Computed values

With r²SCAN+rVV10 on r²SCAN geometries, we obtain for one impact of a neutral 25 eV F atom on bare Si(100), with buckled dimers (p(2×2)) (incident along the normal, on a line that passes 1.79 Å from Si at the top and 0.84 Å from Si 1.4 Å below the top, slab at 0 K, at the moment of the greatest force on the projectile) (remark: not checked against measurements; one trajectory, not a mean) a P.E. w.r.t. the resting slab and a non-interacting projectile of 5.12 eV. With r²SCAN, we obtain for one impact of a neutral 35 eV Ar atom on single-layer WSe2 nanosheet (incident along the normal, on a line that passes 0.51 Å from Se at the top and 1.48 Å from W 1.7 Å below the top, slab at 0 K, at the moment of the greatest force on the projectile) (remark: not checked against measurements; one trajectory, not a mean) a P.E. w.r.t. the resting slab and a non-interacting projectile of 21.42 eV.